With transition-state theory on rev-vdW-DF2//r²SCAN+rVV10, we obtain for the reaction SiH4 → SiH3* + H* on dried non-crystalline SiO₂ featuring exposed, strained Si sites and free OH groups at an areal density of 1.4 nm⁻² (1.45 nm² supercell, gas pressure 10 Pa) (remark: this method missed its lab check on sticking probabilities; one patch of a glass that a learned potential made; the product can fall back, so it assumes a further step that takes 1 s; the slab has a lower form; with estimated vibrations) a log10 of the net rate per site in s⁻¹, ignoring competing reactions (150 °C) of -0.8, a log10 of the net rate per site in s⁻¹, ignoring competing reactions (250 °C) of -0.4, a log10 of the net rate per site in s⁻¹, ignoring competing reactions (350 °C) of -1.6 and a log10 of the net rate per site in s⁻¹, ignoring competing reactions (450 °C) of -2.9.